Calculated properties

Compound & System & Functional & Remark & Result \\
\hline
vacant O site in amorphous In–Ga–Zn oxide (In:Ga:Zn = 1:2:1) & 171-atom supercell, sample 8 & HSE06 hybrid DFT & a learned potential made the glass; not checked against measurements; the RPA puts such levels lower in energy; corrected for the glass's own relaxation & (+2/0) charge transition level below the conduction band minimum, between the most stable site of each charge state 0.08 eV \\
O interstitial in 1:4:1 (In:Ga:Zn) amorphous In-Ga-Zn oxide & at a site where it rests at charge 0 as a peroxide ion, with O bonded to Ga at 1.84 Å, Zn at 2.04 Å, and O bonded to In at 2.22 Å, Ga at 2.28 Å & r2SCAN meta-GGA & a learned potential made the glass; not checked against measurements, and a related check on crystals missed; the RPA puts such levels lower in energy; one site in one model; includes a lasting rearrangement of the glass & (0/-2) transition level below the conduction band 1.40 eV \\
a-In-Ga-O (In:Ga = 1:2) containing an O_i defect & peroxo species when q = 0, r(O–Ga) = 1.91, 1.94 Å and, for the partner atom, r(O′–Ga) = 1.99, 2.03 Å & HSE06 (relaxed in HSE06) & a learned potential made the glass; not checked against measurements, and a related check on crystals missed; one site in one model & (0/-1) acceptor level below the conduction band 0.61 eV; (-1/-2) double acceptor level below the conduction band 1.49 eV; (0/-2) transition level above the valence band 1.96 eV; (0/-1) acceptor level above the valence band 2.40 eV; (-1/-2) double acceptor level above the valence band 1.51 eV \\
peroxy linkage formed by self-trapped holes (charge state +2) in an amorphous oxide of Ga and Zn in the atomic ratio 5:1 & located within a few Å of an O atom contributing to the VBM, whose bonds were originally 1.88 and 1.91 Å to Ga and 1.92 Å to Zn & r2SCAN meta-GGA & a learned potential made the glass; not checked against measurements, and a related check on crystals missed; one site in one model; the holes would rather be in the valence band & (+2/0) transition level below the conduction band 2.31 eV; (+2/0) transition level above the valence band -0.18 eV \\
substitutional Ga on the B site next to V_N in suspended monolayer h-BN & - & dielectric-dependent range-separated hybrid r²SCAN & the conduction band edge is a weakly bound state; such values missed their lab check & (+1/0) donor level below the conduction band 4.79 eV; (0/-1) acceptor level below the conduction band 1.99 eV \\
H-occupied O vacancy in amorphous In-Zn oxide with In:Zn = 1:3 & average over sites & HISS & a learned potential made the glass; not checked against measurements; some of its traps are shallow in r2SCAN, and may ionise in a larger cell & (+1/-1) transition level below the conduction band -0.76 eV; thermodynamic transition level ε(+1/-1) measured downwards from the CBM, after any downhill hop in each charge state -0.80 eV \\
a-In-Ga-O (In:Ga = 3:1) containing an O_i defect & site that forms a peroxide in charge state 0, with one O bonded to Ga at 2.04 Å and In at 2.14 Å and the other to In at 2.16, 2.32 and 2.40 Å & HSE06 hybrid DFT & a learned potential made the glass; not checked against measurements, and a related check on crystals missed; a single hole may be bound too weakly; one site in one model & (0/-1) acceptor level below the conduction band -0.07 eV; (-1/-2) double acceptor level below the conduction band 0.99 eV; (0/-1) acceptor level above the valence band 2.36 eV; (-1/-2) double acceptor level above the valence band 1.30 eV \\
F on O's site in amorphous In-Ga-Zn oxide (In:Ga:Zn = 4:1:1) & at an O site originally bonded to Ga at 1.85 Å, Ga at 1.87 Å, In at 2.13 Å & HISS & a learned potential made the glass; not checked against measurements; one site in one model; includes a lasting rearrangement of the glass & (+1/-1) transition level below the conduction band -1.39 eV \\
O-O dimer formed by self-trapped holes (peroxide, defect charge +2) in a-InGaZnO$_{4}$ at a reduced mass density of 5.24 g/cm³ & located within a few Å of an O atom contributing to the VBM, whose bonds were originally 1.83 and 1.90 Å to Zn and 2.11 Å to In & r2SCAN meta-GGA & a learned potential made the glass; not checked against measurements, and a related check on crystals missed; one site in one model; the holes would rather be in the valence band & (+2/0) transition level below the conduction band 1.93 eV; (+2/0) transition level above the valence band -0.53 eV \\
H interstitial in 4:2:3 (In:Ga:Zn) amorphous In-Ga-Zn oxide & 168-atom supercell, sample 6 & HSE06 (relaxed in HSE06) & a learned potential made the glass; not checked against measurements; the RPA puts such levels lower in energy & E$_{CBM}$ − ε(+1/-1) for the lowest-energy site at each q (hydride only at q = -1) -0.86 eV; (+1/-1) charge transition level below the conduction band minimum, between the most stable site of each charge state -0.64 eV \\
one N atom replacing one O atom in amorphous In-Ga oxide (In:Ga atomic ratio 1:5) & on a threefold-coordinated O site with Ga neighbors at 1.84, 1.90 and 1.98 Å in the pristine host & HISS & a learned potential made the glass; not checked against measurements, and a related check on crystals missed; one site in one model; includes a lasting rearrangement of the glass & (+1/-1) transition level below the conduction band 1.32 eV; (+1/-1) transition level above the valence band 2.86 eV \\
H interstitial in 2:1:3 (In:Ga:Zn) amorphous In-Ga-Zn oxide & 162-atom supercell, sample 4 & HISS & a learned potential made the glass; not checked against measurements & E$_{CBM}$ − ε(+1/-1) for the lowest-energy site at each q (hydride only at q = -1) -0.80 eV \\
single O$_{2}$ molecule in an interstitial position in amorphous 1:1 In-Ga oxide & site bordering a void, geometry at charge 0: spin-triplet O$_{2}$, both O atoms without metal bonds & DD-PBE0 & a learned potential made the glass; not checked against measurements, and a related check on crystals missed; one site in one model; includes a lasting rearrangement of the glass & (0/-2) transition level below the conduction band 1.07 eV; (-1/-2) double acceptor level below the conduction band 1.44 eV \\
N_O in amorphous In-Ga-Zn-O (In:Ga:Zn = 2:3:1) & O site, originally CN = 4 with r(Ga–O) = 1.95, 2.12 Å and r(In–O) = 2.13, 2.30 Å & HSE06 hybrid DFT & a learned potential made the glass; not checked against measurements, and a related check on crystals missed; the RPA puts such levels lower in energy; one site in one model & (+1/-1) transition level below the conduction band 0.98 eV \\
a-In-Zn-O (In:Zn = 2:1) containing an O_i defect & at a site where it rests at charge 0 as a peroxide ion, with O bonded to Zn at 2.03 Å, In at 2.18 Å, Zn at 2.44 Å, and O bonded to Zn at 2.09 Å, In at 2.28 Å, In at 2.56 Å & DD-PBE0 & a learned potential made the glass; not checked against measurements, and a related check on crystals missed; a single hole may be bound too weakly; one site in one model & (0/-1) acceptor level below the conduction band 0.19 eV; (-1/-2) double acceptor level below the conduction band 1.07 eV; (0/-1) acceptor level above the valence band 2.43 eV; (-1/-2) double acceptor level above the valence band 1.56 eV \\
one N atom replacing one O atom in amorphous In-Zn oxide (In:Zn atomic ratio 1:1) & at the oxygen position bound to zinc at 1.97, 1.98 and 2.02 Å and to indium at 2.21 Å before defect formation & HSE06 hybrid DFT & a learned potential made the glass; not checked against measurements, and a related check on crystals missed; a single hole may be bound too weakly; one site in one model & (+1/0) donor level below the conduction band 0.47 eV; (0/-1) acceptor level below the conduction band 0.67 eV; (+1/0) donor level above the valence band 1.40 eV; (0/-1) acceptor level above the valence band 1.20 eV \\